First-principles data

Task: estimate the LAK on r2SCAN geometries result for an O atom (bonded to 2 In and 1 Ga; 2.77 Å from the defect) at interstitial H (charge -1; as a hydroxyl; nearest metals Zn at 2.3 Å, In at 2.5 Å, In at 2.8 Å, Zn at 2.8 Å and Ga at 3.1 Å) in amorphous oxide with a metal composition of In:Ga:Zn = 1:1:2 (remark: such values missed their lab check; a learned potential made the glass; it may ionize in a larger cell; metals trap two of the electrons, and in HSE06 such forms are almost never as stable as charge +1; includes a lasting rearrangement of the glass).
Answer: C_Q (e²qQ/h) of ¹⁷O 3.95 MHz

Q: What does r2SCAN give for an O atom (bonded to 2 In, 1 Ga and 1 Zn; 2.96 Å from the defect) at interstitial H (charge +1; as a hydroxyl; nearest metals Zn at 2.6 Å, Ga at 2.7 Å, Zn at 2.8 Å, Zn at 2.8 Å and In at 2.9 Å) in amorphous oxide with a metal composition of In:Ga:Zn = 5:1:6 (remark: such values missed their lab check; a learned potential made the glass)?
A: The C_Q (e²qQ/h) of ¹⁷O is -1.04 MHz and the ηQ is 0.64.

Q: What does r2SCAN give for an O atom (bonded to 2 In and 1 Ga; 2.88 Å from the defect) at interstitial H (charge -1; as H on metal; nearest metals In at 1.8 Å, Ga at 2.7 Å, In at 2.8 Å, Ga at 2.9 Å and Ga at 3.1 Å) in amorphous In-Ga oxide (In:Ga = 1:1) (remark: such values missed their lab check; a learned potential made the glass; usually not the lowest form at this charge)?
A: The C_Q (e²qQ/h) of ¹⁷O is 5.74 MHz and the ηQ is 0.04.

Q: What does r2SCAN give for an O atom (bonded to 3 In; to 3 In and 1 Ga without the defect; 2.68 Å from the defect) at an O vacancy (charge +2; the missing O was bonded to 4 In; nearest metals In at 2.4 Å, In at 2.5 Å, In at 2.6 Å, In at 3.1 Å and In at 3.2 Å) in amorphous In-Ga oxide (In:Ga = 3:1) (remark: such values missed their lab check; a learned potential made the glass; includes a lasting rearrangement of the glass)?
A: The C_Q (e²qQ/h) of ¹⁷O is 3.34 MHz and the ηQ is 0.68.